Simulation summary

Formula  Symmetry  experimental value  Theory  Result
Hf2IrPt5  P-62m, hexagonal  -  r²SCAN  mass density 19.83 g/cm3; signed distance to the hull of all other phases (positive above) 64 meV per atom; cohesion energy 7.07 eV atom⁻¹; DOS at EF 0.62 per eV per atom
LaThTc3Os  C2/m, monoclinic  -  PBE  mass density 12.13 g/cm3; cohesion energy 6.68 eV atom⁻¹; DOS at EF 1.11 per eV per atom
Y2HgO4  P-3m1, trigonal  -  r²SCAN  mass density 6.62 g/cm3; signed distance to the hull of all other phases (positive above) -18 meV per atom; cohesion energy 5.77 eV atom⁻¹
NaTa(BO3)2  R-3, rhombohedral  -  r²SCAN  mass density 4.88 g/cm3; signed distance to the hull of all other phases (positive above) 20 meV per atom; cohesion energy 6.58 eV atom⁻¹
Ir2SiB2  I4/mmm, tetragonal  -  PBE  mass density 12.81 g/cm3; signed distance to the hull of all other phases (positive above) 131 meV per atom; cohesion energy 6.57 eV atom⁻¹; DOS at EF 0.31 per eV per atom
Lu2Cu7  C2/m  -  r²SCAN  mass density 10.14 g/cm3; cohesion energy 4.21 eV atom⁻¹; DOS at EF 0.506 per eV per atom
ThUAl6  P-6m2, hexagonal  -  PBE  mass density 6.43 g/cm3; signed distance to the hull of all other phases (positive above) 29 meV per atom; cohesion energy 4.39 eV atom⁻¹; DOS at EF 1.33 per eV per atom
LaPt3B  Pm-3m, cubic  -  r2SCAN+rVV10  mass density 14.43 g/cm3; signed distance to the hull of all other phases (positive above) 255 meV per atom; cohesion energy 6.49 eV atom⁻¹; DOS at EF 0.59 per eV per atom
ScNiC2  P4/nmm, tetragonal  -  r²SCAN  mass density 5.22 g/cm3; signed distance to the hull of all other phases (positive above) 19 meV per atom; cohesion energy 6.35 eV atom⁻¹; DOS at EF 0.42 per eV per atom
BaPd5  P6/mmm, hexagonal  density 9.66 g/cm³ (CaCu5 type, X-ray density, X-ray powder diffraction)  PBEsol  mass density 9.91 g/cm3; DOS at EF 0.93 per eV per atom
Ba2Ca2Ti2O7(O2)  Pc, monoclinic  -  r²SCAN  mass density 4.74 g/cm3; signed distance to the hull of all other phases (positive above) 47 meV per atom; cohesion energy 5.97 eV atom⁻¹
PtAgH  P63mc, hexagonal  -  r²SCAN  mass density 13.75 g/cm3; signed distance to the hull of all other phases (positive above) 59 meV per atom; cohesion energy 3.62 eV atom⁻¹; DOS at EF 0.20 per eV per atom
ZrSnSe3  Pnma, orthorhombic  -  r2SCAN+rVV10  mass density 5.47 g/cm3; signed distance to the hull of all other phases (positive above) -2 meV per atom; cohesion energy 4.65 eV atom⁻¹
ThRhSb2  P4/nmm  -  PBEsol  mass density 10.33 g/cm3; DOS at EF 0.91 per eV per atom
LiMgHfPd  P4/nmm, tetragonal  -  r²SCAN  mass density 7.37 g/cm3; signed distance to the hull of all other phases (positive above) 52 meV per atom; cohesion energy 3.83 eV atom⁻¹; DOS at EF 0.40 per eV per atom
In3Hf4N3  R-3m  -  r²SCAN  mass density 11.29 g/cm3; signed distance to the hull of all other phases (positive above) 62 meV per atom; cohesion energy 5.88 eV atom⁻¹; DOS at EF 0.27 per eV per atom
rock-salt HfN  -  density 14 g/cm³, cohesive energy 8.03 eV per atom (NaCl type)  PBE  mass density 13.60 g/cm3; cohesion energy 7.50 eV atom⁻¹; DOS at EF 0.31 per eV per atom
Li2CaSiO4  I-42m, tetragonal  -  r²SCAN  mass density 2.97 g/cm3; signed distance to the hull of all other phases (positive above) -19 meV per atom; cohesion energy 5.57 eV atom⁻¹
BaPH  P21/m, monoclinic  -  r2SCAN+rVV10  mass density 3.83 g/cm3; signed distance to the hull of all other phases (positive above) -63 meV per atom; cohesion energy 3.62 eV atom⁻¹
K2Hg(SeO3)2  R-3m, rhombohedral  -  r²SCAN  mass density 4.86 g/cm3; signed distance to the hull of all other phases (positive above) 12 meV per atom; cohesion energy 3.41 eV atom⁻¹
AlTaO4  I41md, tetragonal  AlTaO4 (alumotantite, Pbcn): density 7.47 g/cm³  r²SCAN  mass density 7.30 g/cm3; signed distance to the hull of all other phases (positive above) 42 meV per atom; cohesion energy 6.99 eV atom⁻¹
RhIrB2  P-6m2, hexagonal  -  PBE  mass density 12.60 g/cm3; cohesion energy 6.69 eV atom⁻¹; DOS at EF 0.14 per eV per atom
Ga3AsTe2  P63/mcm, hexagonal  -  r²SCAN  mass density 4.66 g/cm3; signed distance to the hull of all other phases (positive above) 168 meV per atom; cohesion energy 2.93 eV atom⁻¹; DOS at EF 0.13 per eV per atom
CoIr3  Pm-3m, cubic  -  r²SCAN  mass density 19.49 g/cm3; signed distance to the hull of all other phases (positive above) 42 meV per atom; cohesion energy 6.48 eV atom⁻¹; DOS at EF 0.90 per eV per atom